Simulation summary

[LAK on r2SCAN geometries] amorphous InGaZnO4, O atom (neighbours Ga at 1.81 Å (which has 4 O), Zn at 1.86 Å (3 O), Zn at 2.03 Å (4 O); 3.14 Å from the defect) at an O vacancy (charge 0; the missing O was bonded to 1 In, 1 Ga and 1 Zn; nearest metals In at 1.6 Å, Ga at 1.7 Å, Zn at 2.2 Å, Zn at 3.0 Å and Ga at 3.6 Å) (remark: such values missed their lab check; a learned potential made the glass): ¹⁷O C_Q = 4.10 MHz, η (EFG) = 0.67